{"formula": "hydroxyl-terminated wurtzite ZnO(0001) with bridging OH at a surface density of 5.6 nm⁻²", "case": "Sn atom (in C5H14NOSn; bonded to O, C and N, and to 2 O of the surface) of the adsorbed product of the step O-Sn(iPr)(NMe2)2* + H2O → O-Sn(iPr)(NMe2)(OH)* + HNMe2 (earlier: Sn(iPr)(NMe2)3 binds at O-H and loses NMe2 as HNMe2), at a coverage of 0.92/nm²", "xc": "r²SCAN ΔSCF on r²SCAN+rVV10 geometries", "remark": "not checked against measurements; the slab has an unscreened polarization field; the product may have lower forms", "core-level Sn 3d5/2 binding-energy shift (relative to Sn bonded to 3 N and C in gaseous Sn(iPr)(NMe2)3) [eV]": -2.00, "initial-state part of the Sn 3d5/2 shift (relative to Sn bonded to 3 N and C in gaseous Sn(iPr)(NMe2)3) [eV]": -1.10, "final-state (screening) part of the Sn 3d5/2 shift (relative to Sn bonded to 3 N and C in gaseous Sn(iPr)(NMe2)3) [eV]": -0.90}